Calculated properties

r²SCAN predicts that YP5O14 (Pnma) has a convex hull distance ΔE<sub>hull</sub> of 0.0 meV atom⁻¹, an atomisation energy per atom of 5.58 eV per atom and a ρ<sub>calc</sub> of 3.11 g/cc.